| compound | space group | case | method | remark | result |
|---|---|---|---|---|---|
| diamond (C) | - | Al-vacancy complex (VC–AlC), charge -1, spin 1, about D3d symmetry, nucleus: C with 3 C at 1.51 to 1.52 Å and 1 Al at 2.02 Å, with the most spin, mean of 6 alike | HSE06 | - | isotropic ¹³C hyperfine coupling constant 47.2 MHz; dipolar part of the ¹³C hyperfine interaction, (A∥ − A_iso)/2 13.7 MHz; integrated spin magnetization in the atom's Voronoi volume 0.238 electrons; s-orbital spin population in the atom's PAW sphere 0.018 electrons; p-projected spin magnetization within the atom's PAW sphere 0.149 electrons |
| atomically adsorbed nitrogen on bare β-Si₃N₄(101̄0) | - | surface coverage 0.76 /nm² | RPBE-D3//r²SCAN+rVV10 | not checked against measurements; a bond of the surface opens | Ead (negative values indicate attraction to the surface) -4.30 eV; E_ads (vs. ½ N₂) 0.76 eV |
| hafnon (HfSiO₄) | - | vacancy–Si defect pair (VO–SiHf), charge +2, atom: Hf with 7 O at 2.01 to 2.43 Å, 2.2 Å from the defect | PBEsol ΔSCF on r²SCAN geometries | such values missed their lab check, which had only other elements; the frozen core may make Hf's shifts 10 to 20% too large | Hf 4f core-level shift relative to the perfect crystal 0.90 eV |
| hexagonal TiB₂ | P6/mmm | vacancy-mediated Os diffusion, Ti-site species + V_Ti pair, chemical-potential range cut off by elemental precipitation or spontaneous vacancies, stability against other compounds not imposed | PBEsol on r²SCAN geometries | the same calculation in r2SCAN missed its lab check; may not be converged with the cell's size; diffusion in real samples may be far faster | Ea for diffusion, equilibrium cv, Ti-rich 10.85 eV; Ea for diffusion, equilibrium cv, B-rich 7.47 eV |
| H-terminated Ge(100)-(2×1) (one H per dimer atom) | - | etch step (*Ge)2(*GeH)GeBr + HCl(g) → (*Ge)2GeBrCl + *GeH2 (HCl breaking the Ge-Ge dimer bond), periodic slab with a lateral area of 1.28 nm² | RPBE//r²SCAN+rVV10 | r2SCAN+rVV10 missed its lab check on barriers; a lower path may exist | reaction barrier measured from the adsorbed initial state 1.69 eV; energy of the transition state with respect to the infinitely separated reactants 1.70 eV; reverse barrier height 0.93 eV |
| the transition state of the gas-phase protolysis SiHClI2 + HI → SiHI3 + HCl | - | singlet path | ωB97X-D3(BJ) | - | length of the developing hydrogen–chlorine bond 1.38 Å; forming-bond H-Cl Mayer BO 0.71 |
| Si vacancy containing 3 H atoms close to the interface between HfO₂ and the underlying Si(001) | - | 3.1 Å into the silicon from its upper (001) interface with HfO₂ (interface 1) | HSE06 | one site in one model | net magnetic moment (spin only) in charge state 0 1 μB; largest atomic Hirshfeld spin population, on Si, charge state 0 0.49 μB |
| reaction of adsorbed Ti(CH₃)Cl₃ with adsorbed H to form adsorbed TiCl₃ and adsorbed CH₄ on the Al-terminated (110) facet of Al₃Ti | - | - | rev-vdW-DF2 | this method missed its lab check; the barrier may be far too high, as the path may not begin at the reactant's lowest pose | activation energy relative to the separately adsorbed reactants 0.96 eV |
| uncoated NiAl(110) substrate | - | ordered monolayer of the alkyne C14H26 (R-C≡CH → RCC* + ½ H2, R = dodecyl), 1-molecule cell, 4.33 molecules/nm² | rev-vdW-DF2 | this kind of calculation missed its lab check | adlayer thickness from the outermost atom of the uncoated surface to that of the adsorbates, disregarding hydrogen 13.8 Å |
| polar Pca2₁ phase of ZrO₂ with 3.12 cat.% Si and 3.12 cat.% Ti | - | stress-free, single Zr₃₀SiTiO₆₄ special quasirandom structure, collective polarization reversal through the nonpolar tetragonal intermediate | LDA | not checked against measurements; the polar phase is strongly distorted | activation barrier for ferroelectric switching 19.6 meV per formula unit; ΔE between final and initial polarization states, E_final − E_initial, with dopants kept on their original sites 1.9 meV per formula unit; c-axis spontaneous polarization, half the polarization change on switching 44.9 μC cm⁻² |
| dissociation of adsorbed SiH₃CH₃ into adsorbed CH₃ and SiH₃ on Si-terminated NiSi₂(111) with 15.6 preadsorbed Ni atoms per nm² | - | simulation cell of 1.15 nm² in the surface plane | rev-vdW-DF2 | this method missed its lab check on clean surfaces' barriers; it binds differently on the clean surface | transition-state destabilization relative to the clean surface, both energies referenced to the gas (positive = less stable) -2.15 eV |
| single phosphorus adatom supported on monolayer PtSe₂ in the 1T phase | - | - | PBEsol | not checked against measurements; the adatom is metastable, as it's lower once it enters or rearranges the surface | adsorption energy relative to the free atom (negative = bound) -2.330 eV |
| Sb-doped CdTe (F-43m, 9.0×10²⁰ cm⁻³, 6.25% of Te sites substituted) | - | ordered neutral dopants, r2SCAN+rVV10 lattice parameters of the pristine host, spin-orbit coupling neglected | r²SCAN | the same calculation in HSE06 missed its lab check; the mass is rough, as the band is strongly mixed | hole effective mass from the plasma frequency 0.617 m₀; ħω_p 1.42 eV |
| gas-phase protonolysis CpRh(C2H4)2 + CH₃CH₂OH → Rh(CH₃CH₂O)(C₂H₄)₂ + CpH | - | - | ωB97M-V//ωB97X-D3(BJ) | this method missed its lab check on transition metals' reaction enthalpies | ΔH of reaction at 298 K 164.2 kJ/mol; ΔGr at 1 bar and 100 °C 162.1 kJ/mol; ΔGr at 1 bar and 200 °C 161.9 kJ/mol; ΔGr at 1 bar and 300 °C 161.7 kJ/mol; ΔGr at 1 bar and 400 °C 161.7 kJ/mol |
| cubic Al₈SbAs₇ | F4̄3m | Cr at an interstitial site (Crᵢ), ordered alloy, elemental reference states for all atomic chemical potentials | r²SCAN with HSE06 band edges | a lower state may be missing; not checked against measurements | defect formation energy at mid-gap 1.51 eV; most stable charge state with the Fermi level at midgap 1 e |
| SiC | P63mc | As on Si's site at the Si core of the basal 90° Shockley partial, 4H polytype, Burgers vector 1/3⟨1-100⟩, line along ⟨11-20⟩, glide plane (0001), core structure: glide set, with the double-period reconstruction, one defect per 12.3 Å of line | r²SCAN | this method missed its lab check in Si | binding energy to the dislocation (positive = attractive) at a Fermi level 0.48 eV above the VBM 0.95 eV; binding energy to the dislocation (positive = attractive) at a Fermi level 2.4 eV above the VBM 1.12 eV |